DFT-LDA gives a bilayer of HfSSe (S-Hf-Se from the bottom) sliding from AbC AcB to AbC BaC stacking (site letters run upward through the stack, cations lowercase and anions uppercase) (remark: not checked against measurements; the LDA lacks long-range dispersion) an interlayer binding energy per area in AbC BaC stacking of 11.15 meV Å⁻².
rev-vdW-DF2 predicts that R-type 2L-BN in a sliding-induced stacking transition from Ab Bc to Ab Ca (-1% equibiaxial strain, bottom-up stacking notation, uppercase anions) (remark: not checked against measurements; this method probably binds layers somewhat too strongly) has an interlayer cohesive energy of 20.29 meV Å⁻², a potential energy barrier for sliding one layer over the other of 3.99 meV per unit cell and an interlayer slip barrier per unit interface area of 0.748 meV Å⁻².